Calculated properties

Calculations on Lu5RhAu9 (space group I4mm) with r²SCAN, from the Fermi surface yield a ⟨ω_p⟩ of 3.53 eV. With Boltzmann equation in the hybrid HSE06, we obtain for monoclinic Al1 O4 W1 (space group No. 12) (temperature: 300) a direction-averaged lattice thermal conductivity κ_lat at room temperature from the HSE06 phonon BTE of 33.45 W/m-K, a smallest eigenvalue of κ_lat (HSE06, phonon BTE, T = 300 K) of 18.78 W/m-K, a HSE06 Boltzmann-transport lattice thermal conductivity anisotropy (highest/lowest direction) at room temperature of 2.51, a phonon ⟨Γ/ω⟩ at room temperature (HSE06, BTE) of 0.88 % and a coherence (tunnelling) conductivity normalised to total κ_L at room temperature (HSE06 + BTE) of 1.46 %. Calculations on tetragonal O4 Ta1 V1 (space group No. 109) with r²SCAN+U yield an energy relative to competing phases of 20 meV atom⁻¹. With r²SCAN, we obtain for hexagonal Mg7 N2 Sc3 (space group No. 194) a rigidity modulus of 47 GPa and a Young's modulus E of 113 GPa. With Boltzmann transport at a constant relaxation time (r²SCAN's bands fitted to HSE06's, with spin-orbit coupling), we obtain for cubic Au3 Lu3 Sb4 (space group No. 220) (temperature: 300, bands: hse06, doping: 19) a p-type Seebeck coefficient S (10¹⁹ cm⁻³, 300 K, CRTA) of 408 μV K⁻¹, a hole conductivity effective mass at room temperature and a carrier concentration of 10¹⁹ cm⁻³ of 0.91 m_0, a p-type complexity factor N_v*K* at room temperature and p = 10¹⁹ cm⁻³ of 4.3, a p-type power factor maximised over carrier concentration at room temperature for a 10 fs scattering time of 15.2 μW/(cm K²), a (S²σ)_max for hole doping along the highest-PF axis (CRTA, τ = 10 fs, T = 300 K) of 15.2 μW/(cm K²) and a thermoelectric power factor (PF) anisotropy ratio, best/worst axis, with hole doping optimised for the best axis (T = 300 K) of 1.0. With HSE, we obtain for orthorhombic B2 K2 S5 (space group No. 60) a net magnetization of 0.00 Bohr magnetons per atom. Calculations on trigonal Sb2 Te3 (space group No. 164) (temperature: 600, bands: hse06, carriers: electrons, doping: 19) with perturbation theory (r²SCAN) yield an electronic dielectric constant supplied to AMSET of 29.4. Calculations on rhombohedral O6 U1 W1 (space group No. 148) with r²SCANh yield a formation enthalpy of -2.72 eV atom⁻¹.